Compound & Space group & Case & Theory & Surface energy σ [J/m²] \\
\hline
Ta11RuSi24 & C2 & (110) surface & DFT-PBEsol & 2.27 \\